DFT results

- tetragonal Mg2InGa [P4/mmm, tetragonal], neutral missing Ga atom (VGa), periodic cell with 32 atoms: LDA density of states within about 0.4 eV of the Fermi level 0.402 states/eV per atom
- orthorhombic Ag14GaSn [Amm2, orthorhombic], neutral missing Ag atom (VAg) (site 4 of 7), periodic cell with 32 atoms: PBEsol density of states within about 0.4 eV of the Fermi level 0.289 states/eV per atom
- cubic TaIr7 [Fm-3m, cubic], neutral Ta-on-Ir antisite (TaIr) (next to 12 Ir), periodic cell with 32 atoms: r²SCAN density of states within about 0.4 eV of the Fermi level 0.711 states/eV per atom
- tetragonal Ti4AgZn [P4/mmm, tetragonal]: r2SCAN+D3(BJ) density of states within about 0.4 eV of the Fermi level 0.702 states/eV per atom
- Cu6InGa [P-6m2]: r2SCAN+SOC density of states within about 0.4 eV of the Fermi level 0.288 states/eV per atom
- monoclinic WAs2 [C2/m, monoclinic], Nb incorporated on the W sublattice (NbW), 1 out of 12: r²SCAN density of states within about 0.4 eV of the Fermi level 0.391 states/eV per atom
- Hf3Zr2VN6 [P4mm]: r2SCAN+rVV10 (remark: not the ground state) density of states within about 0.4 eV of the Fermi level 0.287 states/eV per atom, spin polarisation near the Fermi level 10.83 %, largest spin moment on one atom 1.965 μB
- hexagonal CaLaPt4Sn2 [P-6m2, hexagonal]: PBEsol density of states within about 0.4 eV of the Fermi level 0.503 states/eV per atom
- SnGe5Si8 [R3m], neutral Ge-on-Si antisite (site 1 of 8), 42-atom cell: GFN1-xTB (tight binding) density of states within about 0.4 eV of the Fermi level 0.103 states/eV per atom
- monoclinic Nb3B4 [C2/m, monoclinic], Zr incorporated on the Nb sublattice (ZrNb) (7-fold site), 1 out of 15: SG4 density of states within about 0.4 eV of the Fermi level 0.291 states/eV per atom
- PdAg3 [P63/mmc]: AM05 density of states within about 0.4 eV of the Fermi level 0.297 states/eV per atom
- MgLa7 [Fm-3m]: WC density of states within about 0.4 eV of the Fermi level 1.331 states/eV per atom